First-principles data

Compound; Symmetry; Case; measured; Functional; Remark; Result
Al2O6SrU; Pmn2_1, no. 31; -; -; r2SCAN; the magnetic order is undecided; "maximum local magnetic moment 1.69 μ_B; net magnetization 0.22 T; energy of the lowest non-ferromagnetic order relative to the ferromagnetic state 0.0 meV per magnetic atom"
AlRbSe2; I-4m2, no. 119; -; -; r2SCAN+rVV10; -; formation energy per atom -1.3 eV per atom
GaH6K2Na; Fm-3m, no. 225; -; -; r2SCANh; -; "calculated minimum direct band gap 2.58 eV; crystal density 2.26 g/cm3; energy relative to competing phases 51 meV/atom"
NdMg3; Fm-3m; -; -; r2SCAN; -; "crystal density 3.55 g/cm3; energy relative to competing phases -36 meV/atom; density of states at the Fermi level 0.45 per eV per atom"
Cl2F2KTi; Cmmm, no. 65; -; -; r2SCAN+U; -; formation energy per atom -2.8 eV per atom
Cl5F2InSc2; C2/m, no. 12; -; -; r2SCAN+rVV10; -; formation energy per atom -2.7 eV per atom
Eu2ScTaO6; P21/c; -; -; PBE; -; volume per atom 13 Å³ per atom
TiSbI3Cl4; P63mc; gap: HSE06, wavelength: 589, thickness: 500; -; r2SCAN+D4 with independent particles and HSE06's gap; -; electronic contribution to the relative permittivity at the independent-particle level 4.73
KMn2H5; P321; -; -; r2SCAN; -; "maximum local magnetic moment 3.26 μ_B; net magnetization 0.00 T; energy of the lowest non-ferromagnetic order relative to the ferromagnetic state -164.8 meV per magnetic atom"
NaLa2IrO6; P21/c; -; -; r2SCAN; -; formation energy per atom -2.5 eV per atom
H2O10U3; P-1, no. 2; -; -; r2SCAN; -; net magnetization 0.0 μB per atom
BrCl3CsZn; P1, no. 1; -; -; HSE06; -; calculated minimum direct band gap 3.52 eV
rhombohedral Ba2BiO6Ta; -; -; -; HSE06; -; net magnetization 0.0 μB per atom
RuSiTi; Ima2, no. 46; -; -; PBE; -; net magnetization 0.0 μB per atom
beta-K2Te2; -; -; -; r2SCAN+rVV10; -; net magnetization 0.0 μB per atom
Cl2HTi; C2/c, no. 15; -; -; r2SCAN+U+rVV10; -; net magnetization 0.0 μB per atom
LiLuO2; Pbca, no. 61; -; -; HSE06; -; net magnetization 0.0 μB per atom
KMn3O6; P2/m; -; -; r2SCAN; -; "crystal density 3.85 g/cm3; energy relative to competing phases 56 meV/atom; E_coh 4.79 eV per atom"
GeLi3; P6_3/mmc, no. 194; -; -; PBE; -; volume per atom 17 Å³ per atom
HfTaCo4Al2; R-3m; -; -; r2SCAN; -; formation energy per atom -0.5 eV per atom
GdNiSi; Pnma, no. 62; -; -; PBE; -; "maximum local magnetic moment 6.95 μ_B; net magnetization 0.00 T; absolute DOS spin polarization at EF 0.0 %; energy of the lowest non-ferromagnetic order relative to the ferromagnetic state -5 meV per magnetic atom"
K2NiTe2; Immm, no. 71; -; -; PBE; -; volume per atom 32 Å³ per atom
NbReGa8; Pm-3m; -; -; r2SCAN; -; formation energy per atom -0.2 eV per atom
orthorhombic MoO3; -; -; band gap 2.9 eV (direct); r2SCAN; -; calculated energy gap 2.4 eV
Ba3SrLu2Bi2O12; P-4m2; -; -; r2SCAN; -; volume per atom 15 Å³ per atom
IrTeY; F-43m, no. 216; -; -; r2SCAN; -; formation energy per atom -1.0 eV per atom
Co3H; P6_322, no. 182; transition: Curie; -; PBE force theorem; -; "Curie–Weiss temperature from the magnetic force theorem 1537 K; force-theorem magnon bandwidth 723 meV; Dsw (magnetic force theorem) 732 meV Å²"
YCuSn; P63mc; -; -; r2SCAN; -; "modulus of rigidity (G) 57.7 GPa; Young's modulus 141 GPa"
Hf6PoTe2; P63/mcm; -; -; r2SCAN; -; formation energy per atom -0.4 eV per atom
Tl3TaS4; I-43m; -; -; r2SCAN; -; high-frequency dielectric constant ε∞ (r2SCAN) 6.39
Ge2K3Ni6P4; Cm, no. 8; -; -; PBEsol, at 300 K with vibrations; -; mean atomic volume at T = 300 K from the PBEsol functional with lattice vibrations 19.53 Å³ per atom
Os5V4W3; P4/mmm, no. 123; -; -; r2SCAN; -; "maximum local magnetic moment 0.96 μ_B; net magnetization 0.00 T; absolute DOS spin polarization at EF 0.0 %; energy of the lowest non-ferromagnetic order relative to the ferromagnetic state -1 meV per magnetic atom"